| Formula | Symmetry | Case | Method | Remark | Result | measured |
|---|---|---|---|---|---|---|
| C₅HfTa₅ | C2/m | - | isotropic Eliashberg theory in r2SCAN | - | superconducting Tc within the isotropic approximation to Eliashberg theory 1.0 K | - |
| Cl₆SnTi(112̄6) | R3 | - | r2SCAN+rVV10 | perhaps lowered by a distortion | γ_surf 0.4 J m-2 | - |
| Ba₂H₆LiRe | Fm3̄m | - | r2SCAN | - | volume 13 Å³ per atom | - |
| CuPb₂ | P4₂/mnm | - | r2SCAN | - | mean interband contribution to Im ε between 800 and 2500 nm 30.0; ⟨σ_abs⟩/V over the 700–1350 nm band for a small sphere in H₂O 3.7 μm² per μm³; ⟨σ_abs⟩/V over the 400–700 nm band for a small sphere in H₂O 10.2 μm² per μm³ | - |
| Sr2Hf3O8 | C2/m | - | r2SCAN0 | - | low-frequency dielectric constant 13 | - |
| C₃Hf₂N₁₁NdSi₈Yb | P1 | - | r2SCAN | - | volume 11 Å³ per atom | - |
| La2NiBi6 | P-4m2 | - | r2SCAN | - | density 9.62 g cm⁻³; energy above the lowest-energy combination of other phases 72 meV per atom; E_coh 3.42 eV per atom; total DOS at the Fermi energy 0.49 per eV per atom | - |
| SrAl₄O₇ (strontium dialuminate) | C2/c | - | r2SCAN, of the electrons alone, at long wavelengths | - | double refraction 0.034; refractive index n 1.630 | refractive index = 1.614 (at 589 nm, least principal value) |
| BiNa₂SbSe₄ | Cm | - | r2SCAN | - | shear modulus of elasticity 22 GPa; Young's modulus 53 GPa | - |
| NaOCN (sodium cyanate) | R3m | (112̄6) slab | r2SCAN+rVV10 | - | γ_surf 0.5 J m-2 | - |
| CsHSi₈ | P2/m | - | r2SCAN | - | volume 21 Å³ per atom | - |
| B₆Sc₂Ta | P6/mmm | - | r2SCAN | - | frequency of the highest optical mode at q = 0 neglecting LO–TO splitting 829 1/cm; min. optical phonon freq. 162 1/cm; root mean square phonon frequency ω_rms 516 1/cm | - |
| FeN₄ (iron tetranitride) | P1̄ | - | r2SCAN | - | volume 7 Å³ per atom | - |
| Co₄IrRh | P4/mmm | - | r2SCAN | - | maximum local magnetic moment 2.19 μB; net magnetization 1.61 T; abs(P(EF)) 67 %; E(lowest non-FM order) − E(FM) 115.5 meV per magnetic atom | - |
| Ga₅Ta₂Zn | P4̄m2 | spin-orbit: if heavy | the bands' velocities (r2SCAN, with PBEsol's spin-orbit correction) | - | plasma frequency (r2SCAN, with any SOC correction) 3.40 eV | - |
| C₃MgW₂ | P6₃/mmc | - | r2SCAN | - | magnetic moment 0.0 μ_B/atom | - |
| chalcopyrite BeGeN₂ | - | temperature: 300 | Boltzmann equation in r2SCAN | - | r2SCAN BTE lattice thermal conductivity at 300 K, averaged over x, y and z 78.89 W/m-K; lowest directional κL at 300 K (r2SCAN, phonon BTE) 74.20 W/m-K; ratio of κL in the most conductive direction to that in the least conductive at 300 K (Boltzmann transport, r²SCAN) 1.19; r2SCAN Boltzmann-equation mean phonon linewidth relative to frequency at 300 K 0.22 %; ratio of coherence conductivity κc to total lattice thermal conductivity κL at 300 K (BTE with the r2SCAN functional) 0.39 % | - |
| KTa₃Te₃ | P6₃/m | - | r2SCAN+rVV10 | - | density 8.22 g cm⁻³; energy above the lowest-energy combination of other phases 79 meV per atom; E_coh 5.24 eV per atom; total DOS at the Fermi energy 0.21 per eV per atom | - |
| SiP2O7 | P63/m | - | HSE06 | - | calculated bandgap 8.2 eV | - |
| Al₅MgSc₂(111) | P4/mmm | - | r2SCAN+rVV10 | - | work function 4.0 eV | - |
| CoAl(BO3)2 | R32 | - | r2SCAN | - | formation energy per atom -2.4 eV per atom | - |
| AsRuSe | P2₁ | - | r2SCAN+rVV10 | - | formation energy per atom -0.5 eV per atom | - |
| BaMg₂N₂(011̄1) | P3̄m1 | - | r2SCAN | - | ionization potential (IP) 2.5 eV | - |
| As₂S₃Si₃ | Imm2 | - | r2SCAN+rVV10 | - | formation energy per atom -0.4 eV per atom | - |
| GaLa₂Li₂Pr₄ | I4/mmm | - | r2SCAN | - | volume 31 Å³ per atom | - |
| TcGa2Sn | Cmce | - | r2SCAN+rVV10 | - | calculated bandgap 0.0 eV | - |
| BiCaO₃ | R3 | - | r2SCAN | - | bulk modulus 115 GPa | - |
| gamma-lanthanum metaborate | - | - | HSE06 | - | magnetic moment 0.0 μ_B/atom | - |
| Nb₉Sc | P4/m | - | r2SCAN | - | magnetic moment 0.0 μ_B/atom | - |
| AsS₃Tl₃ | R3m | temperature: 600, bands: hse06, carriers: electrons, doping: 19 | AMSET without the carriers' screening of phonons (r2SCAN's bands fitted to HSE06's, with spin-orbit coupling) | - | AMSET electron drift mobility at T = 600 K 12 cm² V⁻¹ s⁻¹; second-best-axis μn at 600 K computed with AMSET 9 cm² V⁻¹ s⁻¹; relative contribution of polar optical phonons to electron scattering in the pure crystal at 600 K 95 %; polar optical phonon scattering rate of electrons in the pure crystal at 600 K 267.1 per ps; AMSET-calculated mobility at 600 K for an electron concentration of 10¹⁹ cm⁻³ 11 cm² V⁻¹ s⁻¹; electrical conductivity σ calculated with AMSET for 10¹⁹ cm⁻³ electron doping at 600 K 18 S/cm | - |
| KLiLu2O4 | R3m | (10-17) surface | r2SCAN | - | γ_surf 0.8 J m-2 | - |
| MnCo3 | P63/mmc | (0001) surface | r2SCAN | - | γ_surf 2.0 J m-2 | - |